Crystal, Symmetry, System, Theory, Remark, Result
wurtzite ZnO, P63mc, "N on O's site next to S on O's site, in its lowest form at each charge", DD-r2SCAN, not checked against measurements, "defect relaxation volume in charge state -1 at E_F = E_VBM 12.7 Å^3; relaxation volume (charge state -1, electron reservoir at the CBM) 10.2 Å^3; dE_f/dε_∥ ((001) biaxial strain, tension positive, charge state -1, E_F = E_VBM) -113 meV/%; rate of change of the formation energy with uniaxial-stress tensile strain along [100], q = -1, Fermi energy at the valence band edge, lowest value over orientations -39 meV/%; upper limit over orientations of the formation energy vs. tensile strain slope, uniaxial stress along [100], charge -1, Fermi energy at the valence band edge -27 meV/%"
alpha-aluminium oxide, No. 167, "pair made of calcium on the aluminum site and chlorine on the oxygen site, in its lowest form at each charge", HSE06, not checked against measurements, "defect relaxation volume in charge state +1 at E_F = E_VBM 22.9 Å^3; relaxation volume (charge state +1, electron reservoir at the CBM) 31.1 Å^3"
monoclinic ZrO2, P21/c, "F on O's site next to Ga on Zr's site, in its lowest form at each charge", DD-r2SCAN, not checked against measurements, "defect relaxation volume for q = 0 -1.0 Å^3; biaxial strain coefficient of the formation energy, (001) plane, tensile strain positive, charge state q = 0 103 meV/%; dE_f/dε (uniaxial stress ∥ [100], tensile ε > 0, q = 0) 3 meV/%"
wurtzite gallium(III) nitride, -, "pair made of magnesium on the gallium site and zinc on the gallium site, in its lowest form at each charge", HSE06, the pair may not be bound; not checked against measurements, "defect relaxation volume in charge state -2 at E_F = E_VBM 5.7 Å^3; relaxation volume (charge state -2, electron reservoir at the CBM) -6.5 Å^3; dE_f/dε_∥ ((001) biaxial strain, tension positive, charge state -2, E_F = E_VBM) -75 meV/%; rate of change of the formation energy with uniaxial-stress tensile strain along [100], q = -2, Fermi energy at the valence band edge, lowest value over orientations -26 meV/%; upper limit over orientations of the formation energy vs. tensile strain slope, uniaxial stress along [100], charge -2, Fermi energy at the valence band edge -24 meV/%"
baddeleyite-type hafnium dioxide, -, "pair made of silicon on the hafnium site and titanium on the hafnium site, in its lowest form at each charge", r²SCAN, the spin is unsure; not checked against measurements, "defect relaxation volume in charge state -2 at E_F = E_VBM 4.7 Å^3; relaxation volume (charge state -2, electron reservoir at the CBM) 2.9 Å^3; dE_f/dε_∥ ((001) biaxial strain, tension positive, charge state -2, E_F = E_VBM) -28 meV/%; strain coefficient of the formation energy for uniaxial stress along [100], tension positive, charge state q = -2, E_F = VBM -122 meV/%"
CuAu-I ordered InGaAs2, P-4m2, "Te on As's site next to a vacancy of In, an ordered alloy, in its lowest form at each charge", HSE06, not checked against measurements, "defect relaxation volume in charge state -1 at E_F = E_VBM -16.0 Å^3; relaxation volume (charge state -1, electron reservoir at the CBM) -32.6 Å^3; dE_f/dε_∥ ((001) biaxial strain, tension positive, charge state -1, E_F = E_VBM) 164 meV/%; lower limit over orientations of the formation energy vs. tensile strain slope, [100] uniaxial stress in the tetragonal setting, charge -1, Fermi energy at the valence band edge 45 meV/%; maximum strain derivative of the defect formation energy over orientations, uniaxial tension along [100] of the tetragonal cell, charge state -1, Fermi level at the VBM 115 meV/%"
3C-gallium(III) phosphide, -, "magnesium on the gallium site, in its lowest form at each charge", HSE06, not checked against measurements, "defect relaxation volume in charge state -1 at E_F = E_VBM 6.8 Å^3; relaxation volume (charge state -1, electron reservoir at the CBM) 10.0 Å^3; dE_f/dε_∥ ((001) biaxial strain, tension positive, charge state -1, E_F = E_VBM) -42 meV/%; strain coefficient of the formation energy for uniaxial stress along [110], tension positive, charge state q = -1, E_F = VBM -21 meV/%"
low quartz (silicon dioxide), -, "pair made of carbon on the oxygen site and potassium in an interstitial position, in its lowest form at each charge", r²SCAN, not checked against measurements, defect relaxation volume for q = 0 31.4 Å^3
diamond-cubic germanium, -, "pair made of a substitutional arsenic dopant and a substitutional antimony dopant, in its lowest form at each charge", DD-r2SCAN, -, "defect relaxation volume for q = 0 14.4 Å^3; biaxial strain coefficient of the formation energy, (001) plane, tensile strain positive, charge state q = 0 -87 meV/%; dE_f/dε for uniaxial stress ∥ [110] (ε > 0 in tension, q = 0, min. over orientations) -64 meV/%; maximum ∂E_form/∂ε over orientations, uniaxial tension along [110] with lateral relaxation, charge state 0 -21 meV/%"
wurtzite AlN, P63mc, "Be on Al's site next to Y on Al's site, in its lowest form at each charge", DD-r2SCAN, not checked against measurements, "defect relaxation volume in charge state -1 at E_F = E_VBM 8.8 Å^3; relaxation volume (charge state -1, electron reservoir at the CBM) 1.8 Å^3; dE_f/dε_∥ ((001) biaxial strain, tension positive, charge state -1, E_F = E_VBM) -374 meV/%; rate of change of the formation energy with uniaxial-stress tensile strain along [100], q = -1, Fermi energy at the valence band edge, lowest value over orientations -140 meV/%; upper limit over orientations of the formation energy vs. tensile strain slope, uniaxial stress along [100], charge -1, Fermi energy at the valence band edge -119 meV/%"
cubic Y2O3, Ia-3, "interstitial Ru, in the lowest form on its migration path", r²SCAN, not checked against measurements, "defect relaxation volume in charge state +2 at E_F = E_VBM 6.7 Å^3; relaxation volume (charge state +2, electron reservoir at the CBM) 15.4 Å^3"
monoclinic gallia, -, "pair made of calcium on the gallium site and lithium on the gallium site, in its lowest form at each charge", HSE06, not checked against measurements, "defect relaxation volume in charge state -1 at E_F = E_VBM 11.9 Å^3; relaxation volume (charge state -1, electron reservoir at the CBM) 4.5 Å^3; dE_f/dε_∥ ((001) biaxial strain, tension positive, charge state -1, E_F = E_VBM) -284 meV/%; strain coefficient of the formation energy for uniaxial stress along [100], tension positive, charge state q = -1, E_F = VBM -90 meV/%"
zinc-blende GaAs, F-43m, "Hf on Ga's site next to a vacancy of Ga, in the lowest form on its migration path", PBEsol, a rival form or path lies close; the same calculation in r2SCAN missed its lab check, "defect relaxation volume in charge state -2 at E_F = E_VBM -9.7 Å^3; relaxation volume (charge state -2, electron reservoir at the CBM) -43.9 Å^3"
diamond cubic Si, Fd-3m, "Zn on Si's site next to interstitial Cr, in its lowest form at each charge", DD-r2SCAN, -, "defect relaxation volume in charge state -1 at E_F = E_VBM 8.3 Å^3; relaxation volume (charge state -1, electron reservoir at the CBM) 11.0 Å^3; dE_f/dε_∥ ((001) biaxial strain, tension positive, charge state -1, E_F = E_VBM) -65 meV/%; rate of change of the formation energy with uniaxial-stress tensile strain along [110], q = -1, Fermi energy at the valence band edge, lowest value over orientations -35 meV/%; upper limit over orientations of the formation energy vs. tensile strain slope, uniaxial stress along [110], charge -1, Fermi energy at the valence band edge -26 meV/%"
4H-carborundum, No. 186, "pair made of antisite silicon on the carbon sublattice and a carbon-site vacancy, in its lowest form at each charge", DD-r2SCAN, not checked against measurements, "defect relaxation volume in charge state +2 at E_F = E_VBM 14.4 Å^3; relaxation volume (charge state +2, electron reservoir at the CBM) 15.4 Å^3; dE_f/dε_∥ ((001) biaxial strain, tension positive, charge state +2, E_F = E_VBM) -371 meV/%; rate of change of the formation energy with uniaxial-stress tensile strain along [100], q = +2, Fermi energy at the valence band edge, lowest value over orientations -210 meV/%; upper limit over orientations of the formation energy vs. tensile strain slope, uniaxial stress along [100], charge +2, Fermi energy at the valence band edge -70 meV/%"
rhombohedral LaAlO3, R-3c, "Sb on Al's site, in its lowest form at each charge", DD-r2SCAN, "rough, as the host's stress is far from linear; not checked against measurements", "defect relaxation volume for q = 0 23.1 Å^3; biaxial strain coefficient of the formation energy, (001) plane, tensile strain positive, charge state q = 0 -693 meV/%; dE_f/dε (uniaxial stress ∥ [100], tensile ε > 0, q = 0) -163 meV/%"
fcc gold, -, "tantalum-vacancy complex, in the lowest form on its migration path", PBEsol, this method missed its lab check, defect relaxation volume -6.7 Å^3
WN, Pm-3m, "C trapped at a vacancy of N, C next to 4 W", r²SCAN, "rough, from a coarse k-mesh", defect relaxation volume 1.6 Å^3
hafnon (hafnium orthosilicate), -, "pair made of aluminum on the silicon site and antisite silicon on the hafnium sublattice, in its lowest form at each charge", HSE06, not checked against measurements, "defect relaxation volume in charge state -1 at E_F = E_VBM -2.6 Å^3; relaxation volume (charge state -1, electron reservoir at the CBM) -6.5 Å^3; dE_f/dε_∥ ((001) biaxial strain, tension positive, charge state -1, E_F = E_VBM) 283 meV/%; rate of change of the formation energy with uniaxial-stress tensile strain along [100], q = -1, Fermi energy at the valence band edge, lowest value over orientations 90 meV/%; upper limit over orientations of the formation energy vs. tensile strain slope, uniaxial stress along [100], charge -1, Fermi energy at the valence band edge 179 meV/%"
alpha-quartz GeO2, P3121, "Cl on O's site next to a vacancy of O, in the lowest form on its migration path", HSE06, the pair may not be bound; a rival form or path lies close; depends on the cell's size; not checked against measurements, "defect relaxation volume in charge state +3 at E_F = E_VBM -8.9 Å^3; relaxation volume (charge state +3, electron reservoir at the CBM) 18.1 Å^3"
ZrSiO4, I41/amd, "La on Zr's site next to P on Si's site, in its lowest form at each charge", DD-r2SCAN, not checked against measurements, "defect relaxation volume in charge state -2 at E_F = E_VBM 22.5 Å^3; relaxation volume (charge state -2, electron reservoir at the CBM) 13.9 Å^3; dE_f/dε_∥ ((001) biaxial strain, tension positive, charge state -2, E_F = E_VBM) -352 meV/%; rate of change of the formation energy with uniaxial-stress tensile strain along [100], q = -2, Fermi energy at the valence band edge, lowest value over orientations -168 meV/%; upper limit over orientations of the formation energy vs. tensile strain slope, uniaxial stress along [100], charge -2, Fermi energy at the valence band edge -167 meV/%"
Cu₂Al₃, No. 164, "C at a vacancy of Cu near Cu on Al's site, replacing one 1a Al atom", r²SCAN, may depend on the cell's size, "ΔV_rel, 180-site supercell -4.9 Å^3; distance from the point-defect atom to the closest aluminum atom 1.92 Å"
Si2N2O, Cmc21, "N on O's site next to N on O's site, in its lowest form at each charge", r²SCAN, not checked against measurements, "defect relaxation volume in charge state +1 at E_F = E_VBM 9.0 Å^3; relaxation volume (charge state +1, electron reservoir at the CBM) 19.6 Å^3"
zinc-blende ZnSe, F-43m, "Cl on Se's site next to a vacancy of Zn, in its lowest form at each charge", DD-r2SCAN, not checked against measurements, "defect relaxation volume in charge state -1 at E_F = E_VBM -11.0 Å^3; relaxation volume (charge state -1, electron reservoir at the CBM) -22.2 Å^3; dE_f/dε_∥ ((001) biaxial strain, tension positive, charge state -1, E_F = E_VBM) 38 meV/%; rate of change of the formation energy with uniaxial-stress tensile strain along [110], q = -1, Fermi energy at the valence band edge, lowest value over orientations 16 meV/%; upper limit over orientations of the formation energy vs. tensile strain slope, uniaxial stress along [110], charge -1, Fermi energy at the valence band edge 22 meV/%"
zincblende indium(III) phosphide, -, "gold on the indium site, in its lowest form at each charge", HSE06, -, "defect relaxation volume in charge state -2 at E_F = E_VBM -6.1 Å^3; relaxation volume (charge state -2, electron reservoir at the CBM) -34.4 Å^3; dE_f/dε_∥ ((001) biaxial strain, tension positive, charge state -2, E_F = E_VBM) 24 meV/%; strain coefficient of the formation energy for uniaxial stress along [110], tension positive, charge state q = -2, E_F = VBM 12 meV/%"
zincblende gallium(III) antimonide, -, "pair made of an antimony-site vacancy and hydrogen in an interstitial position, in its lowest form at each charge", HSE06, not checked against measurements, "defect relaxation volume in charge state +2 at E_F = E_VBM 19.0 Å^3; relaxation volume (charge state +2, electron reservoir at the CBM) 67.9 Å^3; dE_f/dε_∥ ((001) biaxial strain, tension positive, charge state +2, E_F = E_VBM) -74 meV/%; rate of change of the formation energy with uniaxial-stress tensile strain along [110], q = +2, Fermi energy at the valence band edge, lowest value over orientations -39 meV/%; upper limit over orientations of the formation energy vs. tensile strain slope, uniaxial stress along [110], charge +2, Fermi energy at the valence band edge -32 meV/%"
TiSi₂ (titanium disilicide), No. 70, "phosphorus hopping between interstitial positions, at rest P takes a site of Si and pushes that atom out, with a the shortest axis and c the longest, at the highest saddle for diffusion along [100], P next to 4 Si and 5 Ti, host Si displaced off the lattice sites", r²SCAN, "rough, from a coarse k-mesh", defect relaxation volume 16.7 Å^3